{"formula": "DyNi2Ga3", "sg": "P6/mmm, no. 191", "case": "dilute W impurity", "xc": "DFT (r2SCAN)", "remark": "it replaces Ga", "solution energy E_sol at solute saturation [eV]": 1.31, "relaxation volume ΔV_rel [Å³ per solute atom]": 3.6}